{"compound": "InKTe₂", "space_group": "I4/mcm", "system": "positive charge carriers (holes)", "method": "HSE06 + SOC", "Seebeck coefficient α for a doping density of 1e+18/cm³ at 900 K [uV/K]": 706, "Seebeck coefficient α for a doping density of 1e+19/cm³ at 900 K [uV/K]": 508, "Seebeck coefficient α for a doping density of 1e+20/cm³ at 900 K [uV/K]": 311, "Seebeck coefficient α for a doping density of 1e+21/cm³ at 900 K [uV/K]": 124}
{"compound": "Ba₂FeO₄", "space_group": "P2₁/c", "method": "r²SCAN+U", "Ba phonon band center [cm-1]": 98, "Fe phonon band center [cm-1]": 314, "O phonon band center [cm-1]": 343}
{"compound": "Ag₂BaGeSSe₃", "space_group": "P1", "method": "r²SCAN + SOC", "remark": "The undoped crystal's own electrons and holes change the coefficient by 10 μV/K or more up to 10¹⁹ per cm³ at 900 K, and the second set's often at heavier doping and lower temperature too. Those values hang on the gap, and on giving electrons and holes the same relaxation time. r2SCAN usually makes a gap too narrow. HSE06 gives these bands a gap of 1.13 eV", "undoped conductivity σ divided by scattering time τ at 300 K [×10¹⁸ per Ω m s]": 9.6e-06, "undoped conductivity σ divided by scattering time τ at 600 K [×10¹⁸ per Ω m s]": 0.0093, "undoped conductivity σ divided by scattering time τ at 900 K [×10¹⁸ per Ω m s]": 0.12}
{"compound": "La₂O₆W", "space_group": "P2₁2₁2₁", "system": "absolute temperature 600 K", "method": "r2SCAN", "median free path ℓ of the phonons that carry heat [nm]": 16, "median v_g of heat-carrying phonons [km s⁻¹]": 2.2, "median heat-carrier lifetime [ps]": 6.2}
{"compound": "IrMnO₆Sr", "space_group": "P312", "system": "absolute temperature 300 K", "method": "r²SCAN+U", "lattice contribution to the thermal conductivity along a within one grain of size 100 nm [W/m·K]": 5.8, "intragrain lattice thermal conductivity along b for a grain size of 100 nm [W/m·K]": 5.8, "lattice contribution to the thermal conductivity along c within one grain of size 100 nm [W/m·K]": 2.9}
{"compound": "high-temperature BaO₃Si", "system": "electrons as charge carriers", "method": "HSE06 + SOC", "Seebeck coefficient α for a doping density of 1e+18/cm³ at 900 K [uV/K]": -531, "Seebeck coefficient α for a doping density of 1e+19/cm³ at 900 K [uV/K]": -334, "Seebeck coefficient α for a doping density of 1e+20/cm³ at 900 K [uV/K]": -154}
{"compound": "ordered Hg₀.₇₅Cd₀.₂₅Se", "space_group": "Pmn2₁", "system": "positive charge carriers (holes)", "method": "r²SCAN + SOC", "remark": "The undoped crystal's own electrons and holes change the coefficient by 10 μV/K or more up to 10¹⁹ per cm³ at 300 K, up to 10²⁰ at 600 K and up to 10²⁰ at 900 K, and the second set's often at heavier doping and lower temperature too. Those values, of which some even have their sign reversed, hang on the gap, and on giving electrons and holes the same relaxation time. r2SCAN can close a real gap. HSE06 gives these bands a gap of 0.21 eV", "Seebeck coefficient α for a doping density of 1e+18/cm³ at 300 K [uV/K]": -67, "Seebeck coefficient α for a doping density of 1e+19/cm³ at 300 K [uV/K]": 109, "Seebeck coefficient α for a doping density of 1e+20/cm³ at 300 K [uV/K]": 125, "Seebeck coefficient α for a doping density of 1e+21/cm³ at 300 K [uV/K]": 47}
{"compound": "Dy₂S₄Sr", "space_group": "Pnma", "method": "r2SCAN", "remark": "4f levels left out", "calculated minimum direct energy gap [eV]": 2.18}
{"compound": "β-MoSi₂", "space_group": "P6₂22", "system": "positive charge carriers (holes)", "method": "HSE06 + SOC", "Seebeck coefficient α for a doping density of 1e+18/cm³ at 900 K [uV/K]": 84, "Seebeck coefficient α for a doping density of 1e+19/cm³ at 900 K [uV/K]": 312, "Seebeck coefficient α for a doping density of 1e+20/cm³ at 900 K [uV/K]": 260, "Seebeck coefficient α for a doping density of 1e+21/cm³ at 900 K [uV/K]": 111}
{"compound": "CoF₅Sr", "space_group": "C2/c", "method": "r²SCAN+U", "mean Sr on-site force constant [N/m]": 134, "mean Co on-site force constant [N/m]": 364, "mean F on-site force constant [N/m]": 112}
{"compound": "KP₃Zn₄", "space_group": "R3̄m", "system": "electrons as charge carriers", "method": "r²SCAN + SOC", "remark": "The undoped crystal's own electrons and holes change the coefficient by 10 μV/K or more up to 10¹⁸ per cm³ at 600 K and up to 10¹⁹ at 900 K, and the second set's often at heavier doping and lower temperature too. Those values hang on the gap, and on giving electrons and holes the same relaxation time. r2SCAN usually makes a gap too narrow. HSE06 gives these bands a gap of 1.17 eV", "Seebeck coefficient α for a doping density of 1e+18/cm³ at 600 K [uV/K]": -644, "Seebeck coefficient α for a doping density of 1e+19/cm³ at 600 K [uV/K]": -460, "Seebeck coefficient α for a doping density of 1e+20/cm³ at 600 K [uV/K]": -262, "Seebeck coefficient α for a doping density of 1e+21/cm³ at 600 K [uV/K]": -73}
{"compound": "AlAsCdSe", "space_group": "R3m", "method": "r²SCAN+rVV10 and r²SCAN", "largest longitudinal piezoelectric stress constant [C m⁻²]": 0.23, "effective d_33 along the optimum direction [pC/N]": 2.4, "largest shear piezoelectric strain coefficient [pC/N]": 3.4, "absolute value of the hydrostatic piezoelectric modulus d_h [pC/N]": 0.6, "maximum longitudinal piezoelectric voltage coefficient [mV m/N]": 25.6, "largest electromechanical coupling k_t² [%]": 0.4}
{"compound": "jadeite (AlNaO₆Si₂)", "system": "absolute temperature 300 K", "method": "r2SCAN", "upper cut-off frequency enclosing 50% of the integrated spectral thermal conductivity κ(ω) for 100 nm grains [cm-1]": 132, "upper cut-off frequency enclosing 90% of the integrated spectral thermal conductivity κ(ω) for 100 nm grains [cm-1]": 388}
{"compound": "Pb5ZrTi4O15", "space_group": "Cmm2", "system": "at 300 K", "method": "r2SCAN", "force from third-order IFCs as % of that from second-order IFCs at classical thermal displacements": 15, "percentage share of four-phonon interactions in the scattering of heat-conducting phonons": 15}
{"compound": "Cu₂MgSiTe₄", "space_group": "I4̄2m", "method": "r²SCAN+rVV10", "shortest Si–Te bond length [angstrom]": 2.54, "shortest Cu–Te bond length [angstrom]": 2.56, "shortest Mg–Te bond length [angstrom]": 2.80}
{"compound": "Cd3BeTe4", "space_group": "P-43m", "system": "electrons", "method": "r²SCAN + SOC", "max. power factor/τ (T = 300 K) [×10¹⁰ W/(m K² s)]": 1.4, "max. power factor/τ (T = 600 K) [×10¹⁰ W/(m K² s)]": 6.1, "max. power factor/τ (T = 900 K) [×10¹⁰ W/(m K² s)]": 18}
{"compound": "As₄HfNi₂Pd₂TiZr", "space_group": "Pm", "method": "HSE06 + SOC", "smallest principal value of intrinsic σ/τ at 300 K [×10¹⁸ per Ω m s]": 8.1, "smallest principal value of intrinsic σ/τ at 600 K [×10¹⁸ per Ω m s]": 9.8, "smallest principal value of intrinsic σ/τ at 900 K [×10¹⁸ per Ω m s]": 12}
{"compound": "Bi₂HfMgPd₂", "space_group": "I4̄2d", "method": "HSE06 + SOC", "intrinsic carrier concentration at 300 K [per cm³]": 7.6e+18, "intrinsic carrier concentration at 600 K [per cm³]": 2.8e+19, "intrinsic carrier concentration at 900 K [per cm³]": 6.2e+19}
{"compound": "Si2BAs", "space_group": "I-42d", "system": "electrons", "method": "HSE06 + SOC", "max. power factor/τ (T = 300 K) [×10¹⁰ W/(m K² s)]": 9.4, "max. power factor/τ (T = 600 K) [×10¹⁰ W/(m K² s)]": 22, "max. power factor/τ (T = 900 K) [×10¹⁰ W/(m K² s)]": 36}
{"compound": "Mn₂O₄Zn", "space_group": "I4₁/a", "method": "r²SCAN+U and HSE06", "highest polar LO phonon frequency [cm-1]": 734}
{"compound": "Ba₂CaO₆W", "space_group": "I4/m", "system": "positive charge carriers (holes)", "method": "r²SCAN + SOC", "Seebeck coefficient α for a doping density of 1e+18/cm³ at 900 K [uV/K]": 875, "Seebeck coefficient α for a doping density of 1e+19/cm³ at 900 K [uV/K]": 677, "Seebeck coefficient α for a doping density of 1e+20/cm³ at 900 K [uV/K]": 479, "Seebeck coefficient α for a doping density of 1e+21/cm³ at 900 K [uV/K]": 280}
{"compound": "NiO₈PdV₂", "space_group": "P3̄m1", "method": "HSE06", "ion-clamped dielectric constant": 5.59, "refractive index": 2.36, "n_max − n_min": 0.253, "R (below E_g)": 0.164, "electronic polarisability [Å³ per formula unit]": 21.4}
{"compound": "lapieite (CuNiS₃Sb)", "method": "r²SCAN + SOC", "remark": "The undoped crystal's own electrons and holes change the coefficient by 10 μV/K or more up to 10¹⁹ per cm³ at 600 K and up to 10²⁰ at 900 K, and the second set's often at heavier doping and lower temperature too. Those values hang on the gap, and on giving electrons and holes the same relaxation time. r2SCAN usually makes a gap too narrow. HSE06 gives these bands a gap of 1.39 eV", "intrinsic carrier concentration at 300 K [per cm³]": 4.4e+15, "intrinsic carrier concentration at 600 K [per cm³]": 2.4e+18, "intrinsic carrier concentration at 900 K [per cm³]": 2.9e+19}
{"compound": "ordered Hf₀.₇₅Zr₀.₂₅O₂", "space_group": "P1", "system": "absolute temperature 600 K", "method": "r2SCAN", "κ_lat (a axis) [W/m·K]": 4.4, "b-axis lattice thermal conductivity [W/m·K]": 5.1, "κ_ph ∥ c [W/m·K]": 4.7}
{"compound": "As₂Ba₂O₈Sr", "space_group": "R3̄m", "system": "electrons as charge carriers", "method": "HSE06 + SOC", "Seebeck coefficient α for a doping density of 1e+18/cm³ at 300 K [uV/K]": -379, "Seebeck coefficient α for a doping density of 1e+19/cm³ at 300 K [uV/K]": -191, "Seebeck coefficient α for a doping density of 1e+20/cm³ at 300 K [uV/K]": -57}
{"compound": "monoclinic NiP₂", "system": "positive charge carriers (holes)", "method": "r²SCAN + SOC", "remark": "The undoped crystal's own electrons and holes change the coefficient by 10 μV/K or more up to 10¹⁹ per cm³ at 600 K and up to 10²⁰ at 900 K, and the second set's often at heavier doping and lower temperature too. Those values, of which some even have their sign reversed, hang on the gap, and on giving electrons and holes the same relaxation time. r2SCAN usually makes a gap too narrow", "max. power factor/τ (T = 300 K) [×10¹⁰ W/(m K² s)]": 46, "max. power factor/τ (T = 600 K) [×10¹⁰ W/(m K² s)]": 81, "max. power factor/τ (T = 900 K) [×10¹⁰ W/(m K² s)]": 99}
{"compound": "AlLaO₄Sr", "space_group": "I4mm", "method": "r2SCAN", "phonon cutoff frequency [cm-1]": 743, "maximum longitudinal phonon frequency at the Gamma point [cm-1]": 714, "mean phonon frequency [cm-1]": 333, "Debye temp. (from avg. phonon frequency) [K]": 638, "maximum phonon gap [cm-1]": 0, "phonon zero-point energy E_ZP [meV per atom]": 61.9}
{"compound": "MgSn(BO3)2", "space_group": "R-3", "system": "electrons", "method": "r²SCAN + SOC", "Seebeck coefficient α for a doping density of 1e+18/cm³ at 600 K [uV/K]": -550, "Seebeck coefficient α for a doping density of 1e+19/cm³ at 600 K [uV/K]": -353, "Seebeck coefficient α for a doping density of 1e+20/cm³ at 600 K [uV/K]": -170, "Seebeck coefficient α for a doping density of 1e+21/cm³ at 600 K [uV/K]": -56}
{"compound": "Fe₄NiO₈Zn", "space_group": "R3m", "method": "r²SCAN+U and HSE06", "elastic stiffness C11 [GPa]": 310, "elastic stiffness C12 [GPa]": 141, "elastic stiffness C13 [GPa]": 130, "elastic stiffness C33 [GPa]": 295, "elastic stiffness C44 [GPa]": 63.3, "elastic stiffness C14 [GPa]": 15.1}
{"compound": "BaClO₂Sb", "space_group": "Cmcm", "method": "r2SCAN", "phonon cutoff frequency [cm-1]": 621, "maximum longitudinal phonon frequency at the Gamma point [cm-1]": 621, "mean phonon frequency [cm-1]": 237, "Debye temp. (from avg. phonon frequency) [K]": 455, "maximum phonon gap [cm-1]": 0, "phonon zero-point energy E_ZP [meV per atom]": 44.1}
{"compound": "Ca₁₀O₂₅V₆", "space_group": "P6̄", "method": "r2SCAN", "remark": "signs depend on the cell's orientation", "d11 coefficient for second-harmonic generation [pm/V]": -1.35, "d22 coefficient for second-harmonic generation [pm/V]": 0.75}
{"compound": "P₂Sr₂Zn", "space_group": "Cmc2₁", "system": "positive charge carriers (holes)", "method": "r²SCAN + SOC", "Seebeck coefficient α for a doping density of 1e+18/cm³ at 600 K [uV/K]": 537, "Seebeck coefficient α for a doping density of 1e+19/cm³ at 600 K [uV/K]": 342, "Seebeck coefficient α for a doping density of 1e+20/cm³ at 600 K [uV/K]": 172, "Seebeck coefficient α for a doping density of 1e+21/cm³ at 600 K [uV/K]": 78}